{"compound": "B2PN", "space_group": "P-4m2", "method": "RPA@r2SCAN", "formation energy [eV per atom]": -0.36}
{"compound": "intermetallic MgZrZn", "space_group": "P4/nmm", "system": "(001) in-plane biaxial strain of +1.2%", "method": "r²SCAN", "strain normal to the (001) plane [%]": -1.332}
{"compound": "intermetallic HfPb2", "space_group": "P4/nmm", "method": "r²SCAN", "remark": "without LO-TO splitting", "highest zone-center phonon [cm⁻¹]": 131}
{"compound": "CsNaSeF6", "space_group": "P312", "system": "(0001) in-plane biaxial strain of +1%", "method": "r²SCAN", "volume [Å³ per atom]": 20.4}
{"compound": "zincblende AlAs", "system": "[001]–[110] shear strain: +3%", "method": "TASK", "calculated band gap [eV]": 2.29, "expt.": "unstrained AlAs (F-43m): band gap = 2.16 eV (298 K)"}
{"compound": "Mg2PH", "space_group": "R-3m", "method": "vdW-DF", "volume [Å³ per atom]": 21.4}
{"compound": "MgPd3Ni2", "space_group": "P-3m1", "method": "PET-OMat-S (machine-learned potential)", "lowest optical phonon at the zone centre (negative if imaginary) [cm⁻¹]": 82.03}
{"compound": "spinel Mg2SiO4", "system": "(110) in-plane biaxial strain of +1%", "method": "HSE06+BSE", "refractive index at 589 nm with excitons": 1.746, "expt.": "unstrained Mg2SiO4 (olivine): refractive index = 1.651 (at 589 nm, mean index)"}
{"compound": "nickel lanthanum oxide (NiLa3O)", "space_group": "Pm-3m", "method": "SG4", "density of states within about 0.2 eV of the Fermi level [states/eV per atom]": 1.280}
{"compound": "Ru2Ni3Ag", "space_group": "P4/mmm", "method": "vdW-DF-cx", "remark": "doubtful: it includes the strain energy of another functional's geometry", "formation energy [eV per atom]": 0.20}
{"compound": "GaGeO3", "space_group": "P-31m", "system": "uniaxially strained by -1.2% along [11-20]", "method": "AM05", "calculated smallest direct gap [eV]": 2.510}
{"compound": "silver vanadium germanide (AgVGe)", "space_group": "P4/nmm", "system": "at the lattice parameters of MgVGe", "method": "HSE", "density of states within about 0.2 eV of the Fermi level [states/eV per atom]": 0.620}